When Pt on Ga's site in β-Ga2O3 in C2/m (octahedral Ga site, charge +1, no free-carrier scattering, 1e20 defects/cm³) is calculated with r2SCAN + T-matrix and Boltzmann transport (remark: this method missed its lab check on dopants that give free carriers; the defect's scattering is probably a little low; the longest shear waves are probably too slow), the mode-averaged phonon-defect scattering rate at 1 THz with only the interatomic force constants (IFCs) perturbed is 0.11 ns⁻¹.
When yttrium and tantalum co-doped o-Hf0.5Zr0.5O2 (Pbcn), dopant contents 6.25% Y and 6.25% Ta of cation sites (zero stress, one Hf14Zr14Y2Ta2O64 special quasirandom structure (SQS)) is calculated with HSE06 on r2SCAN+rVV10 geometries (remark: not checked against measurements), the energy relative to the polar orthorhombic Pca2_1 phase is 12.6 meV per formula unit.
We ran r2SCAN+rVV10 on the band of the symmetric Si-H stretch of SiH2 bonded to Cl and Si (one mode per cell) at the reacting site after the step SiH2Cl2(g) → SiH2Cl* + Cl* (at two bonded surface atoms (bare Si and bare Si)) on H/Si(110) (H-capped everywhere but the reacting site) (cell area 1.3 nm²) (remark: the product may have lower forms) and found that its harmonic frequency is 2222 cm-1, its anharmonic wavenumber estimated from a Morse potential is 2145 cm-1 and its harmonic frequency with H replaced by D is 1589 cm-1.
We ran ωB97M-V//ωB97X-D3(BJ) on the gas-phase DEA reaction SnClBr2 + e⁻ → SnBr2⁻ + Cl (remark: not checked against measurements) and found that its thermochemical threshold at 0 K is 0.22 eV.
We ran r2SCAN+rVV10 on polar orthorhombic Hf0.5Zr0.5O2 (space group 29) with cation-site Zn at 9.38% and compensating O vacancies on 4.69% of the O sublattice (fully relaxed, one Zr15Hf14Zn3O61 special quasirandom structure (SQS), single-domain, x_1 along the long axis and x_3 along P, with P referenced to fluorite) (remark: not checked against measurements; linear only in small strains) and found that its elastic modulus C44 is 67 GPa, its elastic modulus C55 is 68 GPa and its elastic modulus C66 is 77 GPa.
When the aqueous cleavage of the Si-O bond of Si(OH)F2-OSiH3 (a cluster model of SiO2) by F⁻ (3 further explicit waters, etchant at 1 mol/L, associative path) is calculated with ωB97M-V/SMD//B3LYP-D4 (remark: this method missed its lab check), the relative Gibbs energy of TS4 (Si-O bond breaking, 25 °C, separated reactants set to zero) is 33.1 kJ/mol and the G_rel of the product complex (25 °C, reference: infinitely separated reactants) is -7.4 kJ/mol.
When non-defect Hf-O bond near the interface of a-SiO2 covered by a-HfO2 (2.1 Å into the amorphous HfO2 from interface 1, total charge 0, reaction: among the atoms of Hf-O + NH3, a step that breaks Hf-O, Hf-O, Hf-O, Hf-O, Hf-O, Hf-O, Hf-O and N-H and forms Hf-O, Hf-N, Hf-O and O-H) is calculated with r2SCAN + harmonic transition-state theory (remark: one path at one site in one model; a more direct path may be much lower; an end point may not be fully relaxed; more than one step, with one saddle converged; only H's modes are counted, with one too many at the saddle; no tunnelling; not checked against measurements), the kH/kD for the forward reaction at 125 °C is 1.2 and the kH/kD for the forward reaction at 400 °C is 1.1.
We ran LDA on Pca2₁ Hf0.5Zr0.5O2 with 12.5% Ti on the cation sites (stress-free, one Hf14Zr14Ti4O64 SQS, homogeneous ferroelectric reversal, oxygen shifting across the cation planes via the Pbcm phase) (remark: the same calculation in r2SCAN+rVV10 missed its lab check; real films switch at far lower fields) and found that its forward intrinsic coercive field (maximum-slope estimate from the switching path) is 14.6 MV/cm and its theoretical intrinsic coercivity from the steepest slope of the polarization-reversal path, backward is 14.6 MV/cm.
We ran optB88-vdW//rev-vdW-DF2 on the reaction Ru(PF3)5(g) + 5 (CH3)3CNH2(g) → Ru(s) + 5 CH3CCH(g) + 5 HCN(g) + 5 PH3(g) + 15 HF(g) (remark: this method missed its lab check, putting depositions too far uphill) and found that its ΔEel for the reaction is 36.34 eV, its thermodynamic driving force as ΔG of reaction at 200 °C, each gas at 1 bar is 15.47 eV, its thermodynamic driving force as ΔG of reaction at 300 °C, each gas at 1 bar is 11.74 eV and its thermodynamic driving force as ΔG of reaction at 400 °C, each gas at 1 bar is 8.02 eV.
When gaseous ScCl2I⁺ (doublet, cation of: dichloroiodoscandium) is calculated with ωB97X-D3(BJ), the Hirshfeld charge on Sc is 0.83 e, the min. signed Hirshfeld charge on one Cl atom is -0.11 e, the most positive stockholder (Hirshfeld) charge of any Cl atom is -0.08 e, the Hirshfeld charge on I is 0.36 e, the net Hirshfeld spin population at the Sc site is 0.01 and the min. Hirshfeld spin on one Cl atom is 0.00.
When gaseous V(NH2)2 (name: diamidovanadium) is calculated with r2SCAN-D4//ωB97X-D3(BJ) (remark: not checked against measurements; a ground state's spin is unsure; the ion may have a lower form), the electron affinity (adiabatic) is 0.29 eV and the E(neutral) − E(anion) at the anion's equilibrium geometry is 0.70 eV.
We ran r2SCAN+rVV10 on P21/c-phase Hf0.5Zr0.5O2 with 3.12% of cation sites Al, 3.12% of cation sites Ga and 1.56% of O sites vacant to compensate charge (zero stress, one Hf15Zr15AlGaO63 special quasirandom structure (SQS)) and found that its εr^S (static, mean) is 18.3, its lowest principal static dielectric constant at constant strain is 15.3, its intermediate principal static dielectric constant at constant strain is 19.1 and its highest principal component of the static clamped-strain permittivity is 20.5.
When a Zn atom (bonded to 4 O; 3.49 Å from the defect) at an O vacancy (charge +2; the missing O was bonded to 2 Ga and 1 Zn; nearest metals Zn at 2.6 Å, Ga at 3.0 Å, Zn at 3.1 Å, Ga at 3.1 Å and In at 3.1 Å) in amorphous multicomponent oxide with In, Ga and Zn cations in a mole ratio of 1:1:4 is calculated with HSE06 on r2SCAN geometries (remark: such values missed their lab check; a learned potential made the glass; includes a lasting rearrangement of the glass), the ⁶⁷Zn C_Q is 25.9 MHz.
We ran HSE06-D3(BJ)//r2SCAN+rVV10 with a CCSD(T) cluster correction on the etch step (*O)2SiF2 + CH3F(g) → (*O)SiF3 + *OCH3 (CH3F breaking the Si-O back bond) on SiO2(0001) (α-quartz, 9.7 geminal SiOH/nm²) (1.44 nm² surface cell) (remark: r2SCAN+rVV10 missed its lab check on barriers) and found that its reaction barrier measured from the adsorbed initial state is 3.55 eV, its saddle-point energy relative to the separated-reactant asymptote is 3.14 eV and its reverse barrier from an intermediate is 1.62 eV.
We ran r2SCAN ΔSCF on O on N's site next to P on Si's site in β-Si3N4 in P63/m (charge 0, on the N site with 3 Si at 1.73 Å, atom: P with 3 N at 1.73 to 1.77 Å, part of the defect) (remark: such values missed their lab check, which had only other elements) and found that its P 2p core-level binding energy shift relative to substitutional P on the Si site in charge state +1 is -2.94 eV, its initial-state P 2p binding-energy shift with respect to the P_Si defect with charge +1 is -2.89 eV and its final-state contribution to the P 2p core-level shift relative to P on the Si site in charge state +1 is -0.05 eV.
When Na on Ta's site in ferroelectric LiTaO3 in R3c (with the pure elements as reservoirs) is calculated with r2SCAN with HSE06 band edges (remark: not checked against measurements), the defect formation energy at mid-gap is 8.98 eV and the stable charge state q at midgap EF is -4 e.
We ran r2SCAN with semicore states on a Ga atom (bonded to 4 O at 1.86 to 1.90 Å) in amorphous multicomponent oxide with In, Ga and Zn cations in a mole ratio of 1:3:2 (defect-free quenched configuration #3) (remark: such values missed their lab check; a learned potential made the glass) and found that its ⁷¹Ga quadrupole coupling constant (C_Q) is 31.2 MHz.
We ran PW6B95-D3(BJ)//ωB97X-D3(BJ) on the homogeneous gas-phase silylation step MoF6 + SiH4 → Mo(SiH3)F5 + HF (remark: not checked against measurements) and found that its molar reaction enthalpy ΔrH at T = 298 K is 71.3 kJ/mol.
We ran optB88-vdW//r2SCAN+rVV10 on MoO2Cl2 adsorbed on a full inhibitor layer of butyltrihydroxysilane (bound by Si(nBu)(OH)3 → SiC4H11O3* + ½ H2; 5.6 per nm²) on TiN(100) (clean surface) (1.78 nm² supercell) (remark: not checked against measurements) and found that its ΔE_ads for the molecularly adsorbed state (negative = stable) is -0.46 eV.
We ran r2SCAN+rVV10 on an isolated slab with 12 metal-atom layers built from bulk P42/nmc Hf0.5Zr0.5O2 in the (100) orientation (indices in the a, b, c = 3.6, 3.6, 5.2 Å setting, Hf/Zr alternating plane by plane, adsorbate-free) (remark: not checked against measurements; it may have no barrier to the lower form; only metastable; the k-mesh can miss a band edge) and found that its ionization energy of the surface with the higher vacuum level is 6.13 eV, its ionization energy (IE) on the side with the lower vacuum energy is 5.30 eV, its electron affinity χ on the side with the higher vacuum level is 2.73 eV, its EA (lower-vacuum-level face) is 1.89 eV and its calculated band gap (counting any surface states) is 3.4 eV.
When w-GaN:Gd with Gd at 33.3% of cation sites ((0001) thin film under -2% biaxial strain, one quasirandom Ga32Gd16N48 supercell) is calculated with r2SCAN+rVV10, the average Born effective charge of Ga perpendicular to the c axis is 2.70 e, the mean c-axis Born effective charge of Ga is 2.81 e, the average Born effective charge of Gd perpendicular to the c axis is 3.26 e, the mean c-axis Born effective charge of Gd is 3.40 e, the average Born effective charge of N perpendicular to the c axis is -2.89 e and the mean c-axis Born effective charge of N is -3.01 e.
We ran r2SCAN on orthorhombic Pca2_1 ZrO2 with Gd and Ce on 6.25% and 3.12% of the cation sites and compensating V_O on 1.56% of the O sites (fully relaxed, one Zr29Gd2CeO63 special quasirandom structure (SQS), single-domain, x_1 along the long axis and x_3 along P, with P referenced to fluorite) (remark: not checked against measurements) and found that its piezoelectric modulus d33 is -1.8 pm/V, its piezoelectric modulus d31 is -2.5 pm/V, its piezoelectric modulus d32 is -3.3 pm/V, its piezoelectric modulus d15 is -2.6 pm/V, its piezoelectric modulus d24 is 9.7 pm/V and its substrate-clamped piezoelectric response d33,f along c is -3.62 pm/V.
We ran r2SCAN with semicore states on an In atom (bonded to 6 O at 2.14 to 2.25 Å) in a-InGaO (In:Ga = 3:1) (defect-free quenched configuration #1) (remark: such values missed their lab check, which had only other elements; a learned potential made the glass) and found that its ¹¹⁵In quadrupolar coupling constant C_Q is 185 MHz.
We ran r2SCAN + a Boltzmann size-effect model on YRh2Si2 in I4/mmm ((100)-oriented single crystal, current direction [010], completely diffuse boundary scattering at the surfaces) (remark: not checked against measurements; its bulk resistivity comes from a calculation that missed its lab check) and found that its film resistivity ρ at t = 5 nm, T = 295 K is 46.1 micro-ohm cm, its film resistivity ρ at t = 10 nm, T = 295 K is 36.0 micro-ohm cm and its film resistivity ρ at t = 20 nm, T = 295 K is 30.6 micro-ohm cm.